Calculated properties

At the PET-OMAD-S (machine-learned potential) level, the SrHg (110) surface (space group Pm3̄m, #221) (14.2 Å film) shows a surface energy γ of 0.44 J m-2.

At the r2SCAN meta-GGA level, a (001)-oriented surface of naquite (FeSi) (6.6 Å film) (remark: doubtful: it includes the strain energy of another functional's geometry) shows a surface energy γ of 2.71 J m-2.

According to GGA-PBE, the (111) surface of Fe (space group Fm-3m) (5.9 Å film) (remark: doubtful: it includes the strain energy of another functional's geometry) has a surface energy γ of 2.53 J m-2. As measured, Fe (phase not stated) has a mean surface energy of 2.08 J/m² (at the melting point).

At the SCAN level, the WGeSi (110) surface (space group I4mm, #107) (11.5 Å film) (remark: doubtful: it includes the strain energy of another functional's geometry) shows a surface energy γ of 2.30 J m-2.

According to SevenNet-l3i5 (machine-learned potential), the WMoSi₄ (010) surface (space group Cmmm, #65) (11.7 Å film) has a surface energy γ of 1.74 J m-2.

According to revPBE, the Ga₃AsSb₂ (112̄0) surface (space group P3m1, #156) (8.6 Å film) (remark: doubtful: it includes the strain energy of another functional's geometry) has a surface energy γ of 0.37 J m-2.

According to GGA-PBE, the (100) surface of Sc5InN6 (space group C2/m) (9.5 Å film) (remark: doubtful: it includes the strain energy of another functional's geometry) has a surface energy γ of 2.58 J m-2.

According to GGA-PBEsol, the RhTe₂ (100) surface (space group Pnnm, #58) (10.8 Å film) has a surface energy γ of 1.04 J m-2.

According to MACE-MPA-0 (machine-learned potential), the Fe₂SeTe (100) surface (space group Pmmn, #59) (3.9 Å film) has a surface energy γ of 0.09 J m-2.

At the r2SCAN meta-GGA level, the 2H-Au (0001) surface (21.9 Å film) (remark: doubtful: it includes the strain energy of another functional's geometry) shows a surface energy γ of 0.80 J m-2. Experimentally, Au (Fm-3m) has a mean surface energy of 1.41 J/m² (near melting point).

At the EAM (force field) level, the TaW (010) surface (space group P2/m, #10) (11.3 Å film) shows a surface energy γ of 2.26 J m-2.

According to PET-OMat-S (machine-learned potential), the trigonal BaSi₂ (112̄0) surface (6.1 Å film) has a surface energy γ of 0.48 J m-2.

At the GGA-PBEsol level, the NbVO₅ (010) surface (space group Cm, #8) (7.4 Å film) shows a surface energy γ of 0.47 J m-2.

At the PET-MAD-S 1.6 (machine-learned potential) level, the Cs₄RbF₅ (010) surface (space group C2/m, #12) (4.3 Å film) shows a surface energy γ of 0.27 J m-2.

At the GGA-PBE level, the (110) surface of CsCl-type CsBr (space group Pm-3m) (6.0 Å film) (remark: doubtful: it includes the strain energy of another functional's geometry) shows a surface energy γ of 0.10 J m-2.

At the GGA-PBE level, the (100) surface of SrPdCdGa2 (space group P4/nmm) (4.4 Å film) (remark: doubtful: it includes the strain energy of another functional's geometry) shows a surface energy γ of 0.75 J m-2.

According to SevenNet-l3i5 (machine-learned potential), the Ga₄AlP₄As (112̄0) surface (space group R3m, #160) (5.8 Å film) has a surface energy γ of 0.75 J m-2.

According to MACE-MPA-0 (machine-learned potential), the (100) surface of CeNi2Ge2 (space group I4/mmm) (4.1 Å film) has a surface energy γ of 1.22 J m-2.

According to GGA-PBE, the rock-salt TiC (110) surface (19.9 Å film) has a surface energy γ of 3.62 J m-2. In experiments on TiC (Fm-3m), the mean surface energy is 1.19 J/m² (polycrystal).

At the PET-OMAD-S (machine-learned potential) level, the (110) surface of Hf3TiC2N2 (space group P4mm) (6.8 Å film) shows a surface energy γ of 1.62 J m-2.

According to GGA-PBE, the Sc₂AlN₃ (100) surface (space group C2/m, #12) (9.2 Å film) (remark: doubtful: it includes the strain energy of another functional's geometry) has a surface energy γ of 2.75 J m-2.

According to PET-MAD-S 1.6 (machine-learned potential), the TiWCN (112̄0) surface (space group P3m1, #156) (7.2 Å film) has a surface energy γ of 3.41 J m-2.

At the PET-OMAD-S (machine-learned potential) level, the Hg₂Zn₃S₄Se (112̄0) surface (space group R3m, #160) (4.0 Å film) shows a surface energy γ of 0.25 J m-2.

According to GGA-PBE, the TaNbAsP (010) surface (space group Imm2, #44) (5.1 Å film) (remark: doubtful: it includes the strain energy of another functional's geometry) has a surface energy γ of 2.57 J m-2.